- Mn2CoO6 (#12), freestanding sheet, 2L: HSE06+D3(BJ) (remark: not the ground state) CBM depth below vacuum 6.7 eV